DFT results

harmonic transition-state theory on optB88-vdW//rev-vdW-DF2 run on reaction Mo(CH2CHCH2)Cp(CO)2* + H* → MoCp(CO)2* + CH3CHCH2* on Mo(110) (remark: the same calculation in rev-vdW-DF2 missed its lab check on barriers; only an estimate, as no saddle converged) finished: log10 of the forward rate constant in s⁻¹ at 200 °C, per site at unit coverages = -2.7, log10 of the forward rate constant in s⁻¹ at 300 °C, per site at unit coverages = 0.4, log10 of the forward rate constant in s⁻¹ at 400 °C, per site at unit coverages = 2.5, log10 k_b (s⁻¹ per site, unit coverages) at 300 °C = -6.2